Simulation summary

Crystal; Case; Theory; Remark; Result
O substituting for As at the Pt(001)/GaAs(001) interface; 1.56×10¹⁴ per cm²; r²SCAN; "a lone dopant may differ; an idealized interface; this method failed its lab check on Si and Ge"; "electron barrier 0.37 eV; hole barrier 0.59 eV"
Fm-3m ThO2(111) on R-3m Al4C3(0001); -; r2SCAN+rVV10 with HSE06 band edges; -; "valence offset (film less substrate) -2.99 eV; conduction offset (film less substrate) 0.90 eV"
P63/mmc Ti3Al(10-10) on Pmmn Ag3Sn(001); -; r2SCAN+rVV10; -; "work of separation 3.15 J/m²; shortest distance across 2.82 Å; contact potential 0.06 eV"
bilayer Hf2PTe2; -; r2SCAN+rVV10; this method failed a lab check: work of separation; work of separation 0.349 J/m²
Si(001) contacted by Cr₃Si, with Zn segregation; -; r²SCAN; -; interface energy 1.76 J/m²
monoclinic As₂Te₃(100) with an orthorhombic LaAsTe(100) overlayer; -; r2SCAN+rVV10; -; "work of separation 0.95 J/m²; shortest distance across 3.11 Å; interface dipole -2.09 eV"
β-Ga₂O₃(100) contacted by Sn; -; r2SCAN with HSE06 band edges; this method failed its lab check; "electron barrier 0.72 eV; hole barrier 3.47 eV"
rhombohedral Ga₇Te₁₀(011̄2) with a tetragonal AlGaAs₂(112) [zincblende (110)] overlayer; -; r2SCAN+rVV10; -; "work of separation 0.61 J/m²; shortest distance across 2.40 Å; interface dipole -0.27 eV"
1L-PtSeS/1L-MoSe₂; -; HSE06 with r2SCAN's spin-orbit shift; -; "calculated lower sheet's gap 1.795 eV; calculated upper sheet's gap 2.111 eV"
cubic SiGe(110) grown on tetragonal AlInP₂(100) [zincblende (110)], lattice match 3; -; HSE; this method missed its lab check; "valence offset (film less substrate) 0.93 eV; conduction offset (film less substrate) -0.23 eV"
W(110)/La₂O₃(0001); -; r2SCAN+rVV10; -; spacing 1.49 Å
Cu(Re) alloy at 650 K; -; r²SCAN; -; "free energy of segregation to grain boundaries -0.270 eV; segregation energy at the deepest site -0.362 eV; volume added per dissolved atom 4.499 Å³"
monoclinic Zn₃Mo₂O₉(001) with a hexagonal NbAu₂(112̄0) overlayer; -; r2SCAN+rVV10; -; "shortest distance across 1.96 Å; interface dipole 0.45 eV"
1L-ZrNBr/1L-phosphorene; -; r2SCAN+rVV10 with HSE06 band edges; this method failed a lab check: barrier for holes; hole barrier from the lower sheet into the upper 1.614 eV
cubic Cs₂TeCl₆(111) with a hexagonal NbSi₂(0001) overlayer; -; r2SCAN+rVV10; this method failed a lab check: work of separation; work of separation 0.83 J/m²
tetragonal Ca₄As₂O(001) with an orthorhombic BaTiO₃(100) overlayer; -; r2SCAN+rVV10; -; "work of separation 1.42 J/m²; shortest distance across 2.32 Å; interface dipole 0.22 eV"
Sn in place of Ga at the interface of Au(001) on GaAs(001); 1.56×10¹⁴ per cm²; HSE; "a lone dopant may differ; an idealized interface; the same calculation in r2SCAN failed its lab check on Si and Ge"; "energy relative to the main interface site (in place of Ga, in the interior of GaAs) 1.36 eV; energy relative to the main interface site (in place of Ga, in the third atomic layer of GaAs) 0.51 eV; energy relative to the main interface site (in place of Ga, in the first atomic layer of GaAs) 0.00 eV"
tetragonal CdZnTe₂(100) [zincblende (110)] with a monoclinic La₂SiO₅(010) overlayer; -; r2SCAN+rVV10; -; "work of separation 0.82 J/m²; shortest distance across 2.24 Å; interface dipole -1.88 eV"
cubic Si(100) with a cubic SrN₂O₆(100) overlayer; -; r2SCAN+rVV10; -; "work of separation 1.30 J/m²; shortest distance across 1.59 Å; interface dipole -0.34 eV"
trigonal Si₃N₄(101̄0) with a monoclinic Pb₂O₃(100) overlayer; -; r2SCAN+rVV10; -; "work of separation 2.32 J/m²; shortest distance across 1.63 Å; interface dipole -1.62 eV"
Si(110) contacted by HfSi, with In segregation; -; r2SCAN with HSE06 band edges; this method failed its lab check; "electron barrier 0.40 eV; hole barrier 0.72 eV"
interface of ErAs(001) on GaAs(001), ending in As; -; HSE; "an idealized interface; the same calculation in r2SCAN failed its lab check on Si and Ge"; "electron barrier 1.33 eV; hole barrier 0.02 eV"
amorphous Hf₀.₉Mg₀.₁O₁.₉ deposited on InSb; -; dielectric-dependent PBE0; "a learned potential made the glass; this method failed its lab check"; calculated insulator gap 5.992 eV
C2/m Ni3Sn4(100) on Cmcm InPO4(001); -; r2SCAN+rVV10 with HSE06 band edges; this method failed a lab check: a barrier's change between two metals on one substrate; "electron barrier 2.54 eV; hole barrier 1.98 eV"
Fm-3m SrO(100) on P63/mmc BaAgSb(10-10); -; r2SCAN+rVV10; -; "work of separation 0.45 J/m²; shortest distance across 2.26 Å; interface dipole -1.23 eV"
P-3m1 Ta2C(0001) on C2/m MnPS3(001); -; r2SCAN+rVV10; -; "shortest distance across 2.36 Å; interface dipole -0.40 eV"
tetragonal NiF₂(100) with a cubic Pd₁₆S₇(110) overlayer; -; r2SCAN+rVV10; -; "shortest distance across 2.40 Å; interface dipole -1.33 eV"
Fm-3m TaN(100) on P-3m1 Ni2In3(01-11); -; r2SCAN+rVV10; -; "work of separation 1.66 J/m²; shortest distance across 1.98 Å; contact potential -1.17 eV"
GaSe(0001) (P6₃/mmc) with an orthorhombic ScGe(111) overlayer; -; r2SCAN+rVV10; this method failed a lab check: work of separation; work of separation 0.40 J/m²
InGaN (In content 25%)/GaN heterojunction, strained to GaN (101̄0); -; HSE06+SOC; this method failed a lab check: barrier for holes; hole barrier from the first layer into the second 0.204 eV
crystalline AlW on amorphous HfO2 with 7 O/nm² between them; -; r2SCAN with HSE06 band edges; "a learned potential made the glass; doubtful"; hole barrier 4.026 eV
cubic CdS(110) with a tetragonal In(101) overlayer; -; r2SCAN+rVV10; this method failed a lab check: work of separation; work of separation 0.58 J/m²